{"formula": "AgCrF5", "sg": "C2/m", "xc": "r2SCAN+U", "calculated density [g cm⁻³]": 4.28}
{"formula": "K3CuH4", "sg": "Pmmn, no. 59", "xc": "r²SCAN", "remark": "elastically unstable", "calculated density [g cm⁻³]": 2.23}
{"formula": "TlFeF3", "sg": "Cmmm, no. 65", "xc": "r2SCAN+U", "remark": "elastically unstable", "calculated density [g cm⁻³]": 7.21}
{"formula": "Ba2AgGa3Ge4", "sg": "P-4m2", "xc": "r²SCAN", "calculated density [g cm⁻³]": 6.41}
{"formula": "Sr3Pd4Sb4", "sg": "Immm, no. 71", "xc": "r2SCAN+rVV10", "calculated density [g cm⁻³]": 7.05}
{"formula": "Y2Ge3", "sg": "P4/mbm, no. 127", "xc": "r²SCAN", "calculated density [g cm⁻³]": 6.01}
{"formula": "CsGdMnO3", "sg": "Cmcm, no. 63", "xc": "r2SCAN+U", "remark": "elastically unstable", "calculated density [g cm⁻³]": 5.60}
{"formula": "Ba2PrRuO6", "sg": "Fm-3m, no. 225", "xc": "r²SCAN", "calculated density [g cm⁻³]": 6.50}
{"formula": "BaVF6", "sg": "C2/m, no. 12", "xc": "r2SCAN+U", "calculated density [g cm⁻³]": 4.46}
{"formula": "InTa4Se4S4", "sg": "F-43m, no. 216", "xc": "r²SCAN", "calculated density [g cm⁻³]": 7.42}
{"formula": "AgIrF5", "sg": "C2/c, no. 15", "xc": "r²SCAN", "calculated density [g cm⁻³]": 6.26}
{"formula": "Ba5La3Ga4O16", "sg": "P1, no. 1", "xc": "r²SCAN", "calculated density [g cm⁻³]": 6.13}
{"formula": "ZrAu6Zn5", "sg": "Cmmm, no. 65", "xc": "r²SCAN", "calculated density [g cm⁻³]": 13.4}
{"formula": "La2Co7", "sg": "P63/mmc, no. 194", "xc": "r²SCAN", "calculated density [g cm⁻³]": 8.27}
{"formula": "BiSn3Te4", "sg": "R-3m, no. 166", "xc": "r2SCAN+rVV10", "remark": "elastically unstable", "calculated density [g cm⁻³]": 7.01}
{"formula": "Zr6WTe2", "sg": "P-62m", "xc": "r²SCAN", "calculated density [g cm⁻³]": 8.24}
{"formula": "AgFeZr2F11", "sg": "C2/m, no. 12", "xc": "r2SCAN+U", "calculated density [g cm⁻³]": 4.10}
{"formula": "Cr2MnSi6", "sg": "C222", "xc": "r²SCAN", "calculated density [g cm⁻³]": 5.21}
{"formula": "Ca7Y", "sg": "Fm-3m, no. 225", "xc": "r²SCAN", "calculated density [g cm⁻³]": 1.85}
{"formula": "CaFeF4", "sg": "I4/mcm, no. 140", "xc": "r2SCAN+U", "calculated density [g cm⁻³]": 3.75}
{"formula": "SrPdO(PO4)", "sg": "C2/c, no. 15", "xc": "r²SCAN", "calculated density [g cm⁻³]": 4.87}
{"formula": "La2YAu3", "sg": "Cmmm, no. 65", "xc": "r²SCAN", "calculated density [g cm⁻³]": 10.4}
{"formula": "SnS2 (tin(IV) sulfide)", "sg": "P63/mmc, no. 194", "xc": "r2SCAN+rVV10", "remark": "elastically unstable", "calculated density [g cm⁻³]": 3.92, "measured": "SnS2 (hexagonal, P-3m1): density 4.5 g/cm³"}
{"formula": "GaMo4Te4Se4", "sg": "F-43m, no. 216", "xc": "r²SCAN", "calculated density [g cm⁻³]": 6.86}
{"formula": "Mo4O11", "sg": "Cc, no. 9", "xc": "r2SCAN+U", "calculated density [g cm⁻³]": 4.03}
{"formula": "Ca2Ni3GaAs4", "sg": "P-4m2, no. 115", "xc": "r²SCAN", "calculated density [g cm⁻³]": 6.08}
{"formula": "C10H8Hg2N6S4", "sg": "C2/c", "xc": "r2SCAN+rVV10", "calculated density [g cm⁻³]": 2.97}
{"formula": "Mg3Ag2Zn2P4", "sg": "P-3m1", "xc": "r²SCAN", "remark": "elastically unstable", "calculated density [g cm⁻³]": 4.55}
{"formula": "C12H14AgF6N6P", "sg": "C2/c", "xc": "r2SCAN+rVV10", "calculated density [g cm⁻³]": 2.21}
{"formula": "Ti4Nb4Rh", "sg": "I4/mmm, no. 139", "xc": "r²SCAN", "remark": "elastically unstable", "calculated density [g cm⁻³]": 7.30}
{"formula": "HfIrCuSn", "sg": "F-43m, no. 216", "xc": "r²SCAN", "remark": "elastically unstable", "calculated density [g cm⁻³]": 13.8}
{"formula": "CaPd2Zn5", "sg": "Immm, no. 71", "xc": "r²SCAN", "calculated density [g cm⁻³]": 6.89}